Computed values

Calculations on Ruddlesden-Popper distrontium titanate with r2SCAN+D3(BJ)-ATM yield an E_form of -3.40 eV/atom. In experiments on it, the formation enthalpy is -2309.2 kJ/mol, or -3.419 eV/atom (298 K).
With r2SCAN meta-GGA, we obtain for tetragonal Nb2Co (I4/mcm) (biaxially strained by +3% in the (110) plane, cell otherwise fixed) an avg. NN distance rNN of 2.625 Å, a shortest center-to-vertex distance in the Nb coordination polyhedron of 2.627 Å and a first-shell Nb bond distance (max.) of 3.308 Å.